- gas-phase reaction SiI2(CH3)2 → C2H6 + SiI2: ωB97M-V//PBE0-D3(BJ) (remark: not checked against measurements) enthalpy change for the reaction at 298 K 200.6 kJ mol⁻¹
- the gas-phase reaction Al(CH3)ClF → AlF + CH3Cl: PBE0-D3(BJ) (remark: not checked against measurements) enthalpy change for the reaction at 298 K 285.4 kJ mol⁻¹, ΔS at 298 K and 1 bar 118 J/(mol K)